First-principles data

Calculations on H in an interstitial position (H_{i}) in orthorhombic YSi3N5 (P212121, orthorhombic) (in the growth that favours it most) with r2SCAN with HSE06 band edges yield an E_f(q = +1, EF = E_VBM) of -1.54 eV and an E_f(q = -1, EF = E_VBM) of 4.82 eV.
With r2SCAN with HSE06 band edges, we obtain for Nb at the Hf position (NbHf) in tetragonal hafnium titanate (HfTiO4) (I41/a, tetragonal) (remark: further charges may be stable) an emission linewidth at 300 K for hole capture by the 0 charge state of 0.60 eV.
With r2SCAN+U, we obtain for a (0001)-oriented surface of trigonal CoAs2O6 (P-31m, trigonal) (top layer a half layer of Co, then 3 O) an energy of the lowest unoccupied surface state below the CBM of 0.11 eV and a direction-averaged surface stress (tensile positive) of -2.5 N/m.
Calculations on a (10-11)-oriented surface of rhombohedral Ba3ZnO4 (R-3c, rhombohedral) (top layer a half layer of BaZnO, then Ba, from the bulk band edges) with DFT-r2SCAN yield a CBM depth below vacuum of 0.88 eV.